Computed values

At the r²SCAN+D3(BJ) level, ordered Sb2S0.5Se1.5Te [R3m, #160] (-3% biaxial strain in the (0001) plane) shows a volume of 27.4 Å³ per atom.
At the SevenNet-l3i5 (machine-learned potential) level, BiSnSe2 [P21/m, #11] (remark: doubtful: it relaxed to a cell whose proportions differ from the given one's by over 8%) shows a formation energy of -0.32 eV per atom.
According to MACE-MPA-0 (machine-learned potential), PtBa2O2F2 [I4/mmm, #139] (-2.4% biaxial strain in the (110) plane) has a volume of 17.6 Å³ per atom.
At the HISS level, Ni3Pt4Cr [I4/mmm, #139] shows a density of states within about 0.2 eV of the Fermi level of 0.303 states/eV per atom, a spin polarisation near the Fermi level of -41.91 % and a largest spin moment on one atom of 3.114 μB.